According to DFT (r2SCAN), the AlAgCoTi(110) surface (P4mm) (8.0 Å film) has a γ_surf of 1.5 J m-2. At the hybrid DFT (HSE06) level, aluminum substituting for palladium (Al_Pd) (next to 7 Pd and 5 Ti) in Pd3Ti2 (C2/m) (1 in 18) shows a DOS near E_F (about ±0.4 eV) of 0.479 states/eV per atom. At the hybrid DFT (HSE06) level, Pd2PtSc5 (Fmmm) shows a DOS near E_F (about ±0.4 eV) of 0.782 states/eV per atom. According to LAK, sulfur substituting for oxygen (S_O) (site 2 of 2) in chromium dioxide (CrO2) (Pnma) (12.5% S) has a DOS near E_F (about ±0.4 eV) of 0.328 states/eV per atom, a degree of spin polarisation around E_F of 90.63 % and a max. atomic spin moment m_s of 2.488 μ_B. According to hybrid DFT (HSE06), HgSn2Pb3Te6 (P-1) has a DOS near E_F (about ±0.4 eV) of 0.196 states/eV per atom. At the HSE12s level, SmNi2Sb2 (P4/nmm) (remark: not the ground state) shows a computed energy band gap of 0.0 eV. At the BEEF-vdW level, Cu6PtPdCd4 (R-3m) shows a computed energy band gap of 0.0 eV. According to DFT (PBEsol), the W6Ta5Ti(001) surface (Immm) (20.3 Å film) has a DOS near E_F (about ±0.2 eV) of 0.925 states/eV per atom. According to hybrid DFT (HSE06), selenium substituting for oxygen (Se_O) (next to 1 Ge and 1 Si) in GeSiN2O (Pc) (1 in 8) has a computed largest energy gap near the Fermi level of 3.720 eV and a computed HOMO-LUMO energy gap ΔE_HL of 3.720 eV. According to DFT (r2SCAN), BeSn2ZnTe4 (P-1) has a DOS near E_F (about ±0.4 eV) of 0.250 states/eV per atom. According to PET-OMat-S (machine-learned potential), a neutral rhodium monovacancy (V_Rh) in RhTi2 (Cmcm) (36-atom cell, Ti-rich) has an E_form of 0.9 eV. According to DFT (LDA), Au substituting for Pd (12-fold site) in Pd5InGe (P4/mmm) (1 in 20) (remark: doubtful: it includes the strain energy of another functional's geometry) has a substitution energy E_sub of 0.1 eV. At the PET-OMat-S (machine-learned potential) level, Mo substituting for Sb in tetradymite-type Sb2SeTe2 (R-3m) (1 in 14) (remark: doubtful: it includes the strain energy of another functional's geometry) shows a substitution energy E_sub of 0.8 eV. At the DFT (PBEsol) level, WNb4Si3 (I4/mcm) shows a c33 of 399.8 GPa, a c44 of 95.63 GPa, a Poisson's ratio (Hill) of 0.270, a polycrystalline P-wave velocity of 6.654 km/s, an aggregate shear-wave velocity V_S of 3.736 km/s and a Debye temperature derived from elastic moduli of 497.6 K. At the PET-OMat-S (machine-learned potential) level, the GaHf2C(11-20) surface (P6_3/mmc) (4.9 Å film) shows a γ_surf of 2.1 J m-2. According to DFT (r2SCAN), the (110) surface of Pd7SnP2 (Fmmm) (4.0 Å film) has an electron work function of 4.7 eV.